At the r²SCAN+rVV10 level, a polar o-phase (Pca21) Hf₀.₅Zr₀.₅O₂ (001) film with 6 layers of metal ions and vacuum on both sides (polarized along c, alternating planes of hafnium and zirconium, ion pairs added at 1 per 26 Å², F⁻ on the positive face and H⁺ on the negative face) (remark: the same calculation in HSE06 missed its lab check; sensitive to the arrangement of H; the k-mesh can miss a band edge) shows an E_vac − E_VBM(bulk) at the positive polar surface of 6.74 eV and an E_vac − E_VBM(bulk) at the negative polar surface of 6.75 eV.

According to r²SCAN+rVV10, the band of the O-H stretch of OH bonded to Si (the higher in wavenumber of 2 such; 2 modes per cell) at the reacting site after the step Hf-O-H* + HfCl4 → Hf-O-HfCl3* + HCl (earlier: HfCl4 binds at O-H and loses Cl as HCl, then H2O replaces the grafted group's Cl with OH, releasing HCl (three times)) on (101)-oriented alpha-cristobalite SiO₂ with 4.9 Q3 Si-OH surface sites per nm² (cell area 1.6 nm²) (remark: the product may have lower forms) has an average interatomic distance in the bonds that stretch of 0.963 Å and a longitudinal interatomic force constant (Cartesian IFC) of the bond of 49.5 eV/Å².

At the r²SCAN+rVV10 level, germanium-doped wurtzite Al₀.₆₇Sc₀.₃₃N (18.8% of the cation sites) with 6.25% compensating cation vacancies (fully relaxed, one Al₂₀Sc₁₆Ge₉N₄₈ SQS, uniform switching through the layered hexagonal (P6_3/mmc) structure) (remark: this method missed its lab check; real films switch at far lower fields) shows an Ec,int from the path's maximum slope, forward direction of 15.7 MV/cm and a backward-switching intrinsic Ec, from the steepest gradient of the energy–polarization path of 17.9 MV/cm.

At the rev-vdW-DF2//r²SCAN+rVV10 level, the reaction [C2H3O2]* + MoCl5 → Cl* + [C2H3O2]MoCl4* at a full inhibitor layer of acetic acid (bound by AcOH → C2H3O2* + ½ H2; 6.8 per nm²) on bare Co(0001) (1.47 nm² cell) (remark: not checked against measurements; an unconfirmed saddle) shows an energy of the transition state with respect to the separated reactants of 0.56 eV.

At the r²SCAN + T-matrix and Boltzmann transport level, V on Si's site in diamond cubic Si (space group Fd-3m) (charge -1, 2 unpaired electrons, no free-carrier scattering, 1e20 defects/cm³) (remark: this method missed its lab check on dopants that give free carriers; leaves out scattering by the defect's spin or reorientation) shows a ⟨τph-def⁻¹⟩ at 1 THz of 0.19 ns⁻¹, a ⟨τph-def⁻¹⟩ at 1.5 THz of 1.1 ns⁻¹, a ⟨τph-def⁻¹⟩ at 2 THz of 4.4 ns⁻¹, a ⟨τph-def⁻¹⟩ at 3 THz of 200 ns⁻¹, a ⟨τph-def⁻¹⟩ at 4 THz of 200 ns⁻¹ and a ⟨τph-def⁻¹⟩ at 6 THz of 110 ns⁻¹.

At the TASK on r²SCAN geometries level, GaAs:N (F-43m, [N] = 1.4×10²¹ cm⁻³, 6.25% of the As sublattice) (non-SOC calculation, ordered array of neutral impurities, host at its undoped r2SCAN lattice constants) (remark: not checked against measurements) shows an energy shift of the top of the valence band on doping, with the cores of the host atoms lined up of -0.075 eV, a Bloch spectral weight of the VB edge of 90 %, a fraction of the valence band edge state on nitrogen of 2.6 %, a CBM shift upon doping, with host-core alignment of -0.820 eV, a conduction-band-edge spectral weight after doping of 71 % and a projection of the CBM state onto N of 6.8 %.

According to LAK on r²SCAN geometries, an O atom (bonded to 3 In; 3.83 Å from the defect) at interstitial H (charge -1; as a hydroxyl; nearest metals Zn at 2.4 Å, Ga at 2.5 Å, Ga at 2.6 Å, In at 2.8 Å and Ga at 2.8 Å) in amorphous In-Ga-Zn-O (In:Ga:Zn = 2:1:2) (remark: such values missed their lab check; a learned potential made the glass; the structure isn't a minimum in HSE06; it may ionize in a larger cell; metals trap two of the electrons, and in HSE06 such forms are almost never as stable as charge +1; includes a lasting rearrangement of the glass) has a nuclear quadrupole coupling constant C_Q of ¹⁷O of 3.81 MHz.

According to CCSD(T)//ωB97X-D3(BJ), the gas-phase dissociative ionization e⁻ + CHClBrI → CHClBr⁺ + I + 2 e⁻ has a reaction threshold energy from thermochemistry at 0 K of 10.05 eV.

According to r²SCAN+rVV10, the reaction 1/2 O2(g) → O(surface) on initially clean W(110) after adsorption of 4.7 O atoms per nm² (0.85 nm² surface cell) (remark: this method missed its lab check) has a mean differential reaction energy over the range from zero to this coverage of -4.53 eV and an average reaction energy from 3.5 per nm² to this coverage of -4.45 eV.

At the r²SCAN+rVV10 level, In_6 on clean tetragonal W₂N(001) (β-Mo₂N structure) (prior to any reaction with the substrate) (remark: this method missed its lab check; a larger cell may hold a lower, longer shape; the program warned about an electronic state; the slab's magnetism may be an artefact; the surface is metastable, as it has a lower form) shows an energy of the heaped or upright form less the flat-lying form of 0.47 eV.

According to r²SCAN+rVV10//rev-vdW-DF2, the (101) surface of Ni2Si (space group Pnma) (outer planes as cut: Si/Ni/Ni/Ni at depths of 0.0/0.2/0.3/0.7 Å, axes: 5.0 × 3.7 × 7.0 Å) (remark: not checked against measurements) has an E_vac − EF of 4.81 eV. In the lab, Ni2Si (Pnma) shows a work function of 4.94 eV.

According to rev-vdW-DF2, an adlayer of RhCp on Si-terminated MnP-type RhSi(011) (axes b < a < c) (surface cell area 1.58 nm²) (remark: the surface itself rearranges; a forced packing, past saturation) has a WF at 5.1 per nm² of 4.71 eV and a mean Bader charge per adsorbate at 5.1 per nm² of -0.35 e.

At the LAK on r²SCAN geometries level, an O atom (bonded to 2 In and 1 Ga at 1.82 to 2.19 Å) in low-density a-InGaZnO₄ (ρ = 5.24 g/cm³) (defect-free, melt-quenched sample 6) (remark: such values missed their lab check; a learned potential made the glass) shows a nuclear quadrupole coupling constant C_Q of ¹⁷O of 3.21 MHz.

According to CCSD(T)//ωB97X-D3(BJ), the gas-phase dissociative ionization e⁻ + AsH2Ph → AsH2 + Ph⁺ + 2 e⁻ (remark: not checked against measurements) has a reaction threshold energy from thermochemistry at 0 K of 11.34 eV.

According to PBEsol, SrHfO₃ (perovskite) with vacancy concentrations of 1/8 V_Sr and 1/8 V_O per formula unit (lowest-energy ordering sampled, stress-free Pm structure, pseudocubic axes labeled so that a ≤ b ≤ c) (remark: the same calculation in PBEsol on the r2SCAN+rVV10 structure missed its lab check) has an ion-clamped dielectric constant in the a direction of 4.31, a relative permittivity at optical frequencies for E ∥ b of 4.33 and an optical permittivity ε∞ along c of 4.20.

At the PBEsol on r²SCAN geometries level, amorphous Ru₅₀Ta₅₀ with one Ru atom replaced by Pd (sample mean, one value per site) (remark: the same calculation in r2SCAN missed its lab check; a learned potential made the glass; only 2 sites gave a value; sites were chosen for an easy hop of the host's atom) shows a vacancy-hop activation energy relative to Ru self-diffusion (migration barrier difference minus binding energy) of -0.22 eV.